Calculated properties

formula & case & method & remark & result \\
\hline
the aqueous cleavage of the Si-Si bond of SiH3-SiH3 (a cluster model of silicon) by HF2⁻ & 4 further explicit waters, etchant at 1 mol/L, associative path & r²SCAN-D4/SMD//B3LYP-D4 & this method missed its lab check; the change with temperature is unreliable & log10 of the Eyring rate per bond in s⁻¹ (80 °C, 1 mol/L of etchant) -2.3 \\
wet-etch step in which aqueous HF cleaves the Si-H bond on silicon (modeled as the cluster Si(SiH3)3-H) & 4 extra explicit H2O, [etchant] = 1 M, associative pathway & ωB97M-V/C-PCM//B3LYP-D4 & this method missed its lab check; the change with temperature is unreliable & log10 of the Eyring rate per bond in s⁻¹ (80 °C, 1 mol/L of etchant) -3.9 \\
NH2O⁻ attack on cluster-modeled low-k organosilicate (Si(OH)F2-CH3) in water with Si-C bond rupture & 3 extra explicit H2O, [etchant] = 1 M, associative pathway & PBE0-D3(BJ)/SMD//B3LYP-D4 & this method missed its lab check; the change with temperature is unreliable & log10 of the Eyring rate per bond in s⁻¹ (80 °C, 1 mol/L of etchant) -4.9 \\
aqueous cleavage of the Ga-O bond of Ga(OH)2(H2O)-OIn(OH)2(H2O) (a cluster model of an oxide of In, Ga, Zn or Sn, such as IGZO or ITO) by HF with H3O⁺ & 3 additional explicit water molecules, 1 M preassociated etchant, incoming ligand binds to the metal first & LC-ωPBE-D3(BJ)/SMD//B3LYP-D4 & this method missed its lab check; the change with temperature is unreliable; the metal has fewer neighbors than in many solids, so may react far more easily than its film; the metal may hold too few waters; ωB97M-V's barriers on metals are below measured ones; forms with a further bridge, which can be much lower, were left out & log10 of the Eyring rate per bond in s⁻¹ (80 °C, 1 mol/L of preassociated etchant) 8.1 \\
Mo–O bond cleavage in MoO2(OH)-OMoO2OH (a cluster model of MoO3) by HF in aqueous solution & 3 extra explicit H2O, [etchant] = 1 M, incoming ligand coordinates to the metal first & PBE0-D3(BJ)/SMD//B3LYP-D4 & this method missed its lab check; the metal has fewer neighbors than in many solids, so may react far more easily than its film; the metal may hold too few waters; ωB97M-V's barriers on metals are below measured ones; forms with a further bridge, which can be much lower, were left out & log10 of the Eyring rate per bond in s⁻¹ (25 °C, 1 mol/L of etchant) 6.0 \\
aqueous cleavage of the Si-C bond of Si(OH)2F-CH2SiH3 (a cluster model of SiC or SiCO) by HF with H3O⁺ & with 3 extra water molecules treated explicitly, 1 mol L⁻¹ preassembled etchant, via an associative pathway & PBE0-D3(BJ)/SMD//B3LYP-D4 & this method missed its lab check; the change with temperature is unreliable & log10 of the Eyring rate per bond in s⁻¹ (80 °C, 1 mol/L of preassociated etchant) -11.3 \\
aqueous Ta-O scission with HF2⁻ as the etching species (TaO(OH)2-OTaO(OH)2 cluster for Ta2O5) & 4 extra explicit H2O, [etchant] = 1 M, incoming ligand coordinates to the metal first & PBE0-D3(BJ)/SMD//B3LYP-D4 & this method missed its lab check; the change with temperature is unreliable; the metal has fewer neighbors than in many solids, so may react far more easily than its film; the metal may hold too few waters; ωB97M-V's barriers on metals are below measured ones; forms with a further bridge, which can be much lower, were left out & log10 of the Eyring rate per bond in s⁻¹ (80 °C, 1 mol/L of etchant) 5.1 \\
the aqueous cleavage of the Zr-O bond of Zr(OH)F2-OZr(OH)3 (a cluster model of ZrO2) by H3PO4 & 3 further explicit waters, etchant at 1 mol/L, a path on which the metal first binds the new group & LC-ωPBE-D3(BJ)/SMD//B3LYP-D4 & this method missed its lab check; the change with temperature is unreliable; the metal has fewer neighbors than in many solids, so may react far more easily than its film; the metal may hold too few waters; ωB97M-V's barriers on metals are below measured ones; forms with a further bridge, which can be much lower, were left out & log10 of the Eyring rate per bond in s⁻¹ (80 °C, 1 mol/L of etchant) 5.4; log10 of the Eyring rate per bond in s⁻¹ (160 °C, 1 mol/L of etchant) 6.7 \\
aqueous cleavage of the Si-Si bond of SiF3-SiH2PH2 (a cluster model of phosphorus-doped silicon) by F⁻ & 3 extra explicit H2O, [etchant] = 1 M, associative pathway & ωB97M-V/C-PCM//B3LYP-D4 & this method missed its lab check; the change with temperature is unreliable & log10 of the Eyring rate per bond in s⁻¹ (80 °C, 1 mol/L of etchant) 2.8 \\
aqueous cleavage of the Si-O bond of Si(OH)2F-OH by HO2⁻ (keeping its O-O bond) & 3 extra explicit H2O, [etchant] = 1 M, associative pathway & PBE0-D3(BJ)/SMD//B3LYP-D4 & this method missed its lab check; the change with temperature is unreliable & log10 of the Eyring rate per bond in s⁻¹ (80 °C, 1 mol/L of etchant) 3.8 \\
the aqueous cleavage of the Si-N bond of Si(CH3)(OH)2-NHSiH3 (a cluster model of SiCN) by H3PO4 with H3O⁺ & 3 further explicit waters, etchant at 1 mol/L, its parts already together, associative path & LC-ωPBE-D3(BJ)/SMD//B3LYP-D4 & this method missed its lab check; the change with temperature is unreliable; ωB97M-V's Si-N barriers are far below those from measured etch rates & log10 of the Eyring rate per bond in s⁻¹ (80 °C, 1 mol/L of preassociated etchant) 5.0; log10 of the Eyring rate per bond in s⁻¹ (160 °C, 1 mol/L of preassociated etchant) 4.2 \\
reaction in water in which HF, acting with H3PO4, cleaves the Si–O bond of a Si(OH)F2-OSiH3 cluster used to model SiO2 & with 3 extra water molecules treated explicitly, 1 mol L⁻¹ preassembled etchant, via an associative pathway & PBE0-D3(BJ)/SMD//B3LYP-D4 & this method missed its lab check & log10 of the Eyring rate per bond in s⁻¹ (25 °C, 1 mol/L of preassociated etchant) 5.7 \\
Si-O bond breaking by acid hydrolysis (H3O⁺, aqueous) in the Si(CH3)(OH)2-OSiH3 cluster model of a low-dielectric-constant organosilicate & 4 extra explicit H2O, [etchant] = 1 M, associative pathway & PBE0-D3(BJ)/SMD//B3LYP-D4 & this method missed its lab check; the change with temperature is unreliable; probably too high, as the hydronium must stay beside the bond & log10 of the Eyring rate per bond in s⁻¹ (80 °C, 1 mol/L of etchant) -1.0; log10 of the Eyring rate per bond in s⁻¹ (160 °C, 1 mol/L of etchant) -0.3 \\
HF2⁻-induced Si-H bond rupture in the Si(GeH3)3-H cluster of SiGe, with NH4⁺, in water & with 3 extra water molecules treated explicitly, 1 mol L⁻¹ preassembled etchant, via an associative pathway & r²SCAN-D4/SMD//B3LYP-D4 & this method missed its lab check; the change with temperature is unreliable & log10 of the Eyring rate per bond in s⁻¹ (80 °C, 1 mol/L of preassociated etchant) -0.3 \\
the aqueous cleavage of the Si-O bond of Si(OH)2-O in the ring Si(OH)2O(SiH2O) (a cluster model of strained SiO2) by two HF & 3 further explicit waters, etchant at 1 mol/L, its parts already together, associative path & PBE0-D3(BJ)/SMD//B3LYP-D4 & this method missed its lab check; the change with temperature is unreliable & log10 of the Eyring rate per bond in s⁻¹ (80 °C, 1 mol/L of preassociated etchant) 6.1 \\
aqueous Hf(OH)3-OHf(OH)3 + HF + H3O⁺ reaction (Hf–O cleavage, HfO2 cluster model) & 3 additional explicit water molecules, 1 M preassociated etchant, incoming ligand binds to the metal first & ωB97M-V/C-PCM//B3LYP-D4 & this method missed its lab check; the change with temperature is unreliable; the metal has fewer neighbors than in many solids, so may react far more easily than its film; the metal may hold too few waters; ωB97M-V's barriers on metals are below measured ones; forms with a further bridge, which can be much lower, were left out & log10 of the Eyring rate per bond in s⁻¹ (80 °C, 1 mol/L of preassociated etchant) 5.5 \\